## RbLiCN2 (P2/c)
r²SCAN results
volume: 14.8 Å³ per atom

## Sr2CaAs2 (Ibam)
r2SCAN+rVV10 results
volume: 31.8 Å³ per atom